DFT-LDA predicts that perovskite BaZrO3 with 1 Ba replaced by Zn in a supercell of 8 formula units (relaxed to zero stress, space group P1, pseudocubic lattice a ≤ b ≤ c) (remark: not checked against measurements; includes local shifts around the defects) has a mean polar displacement of Zr along a of 0.012 Å, a mean polar displacement of Zr along b of 0.045 Å and a mean polar displacement of Zr along c of 0.061 Å.
GGA-PBEsol gives the RP-type layered perovskite Ca5Zr4O13 (Cmc2_1, fully optimized at zero pressure, axes referred to the Ruddlesden-Popper aristotype, a ≤ b) (remark: not checked against measurements) a mean polar displacement of Zr along a of 0.023 Å, a mean polar displacement of Zr along b of 0.023 Å, a mean polar displacement of Zr along c of 0.000 Å and an ionic polarization from formal charges of 8.5 μC/cm².